Calculated properties

HSE06 gives the (100) face of InAl4PSb4 [I-4] (slab thickness = 9.6 Å) a theoretical band gap of 1.0 eV.
r2SCAN predicts that a V_W× center in W2Ir9Pt [P4/mmm] (48-site supercell) has a mean outward shift of the defect site's first shell of neighbours of -0.003 Å and a largest shift of a host atom of 0.069 Å.
r2SCAN gives a V_S× center in Y2SSe2 [Cmcm] (30-site supercell) (remark: doubtful: the moment doesn't fit the electron count, so bands are partly filled on this k-mesh) a net spin moment of the cell of 0.889 μB and a largest spin moment on one atom of 0.053 μB.
PET-OMat-S (machine-learned potential) predicts that Cs2YbBr3Cl [Immm] has a shear modulus (Hill average) of 7.18 GPa, a Young's modulus (Hill average) of 18.50 GPa, a highest zone-centre vibration of the computed cell of 242.6 cm⁻¹, an energy of mixing from Cs2YbCl4 and Cs2YbBr4 in the I4/mmm structure of -8.265 meV/atom, a Poisson's ratio (Hill average) of 0.289 and a longitudinal speed of sound in a polycrystal of 2.361 km/s.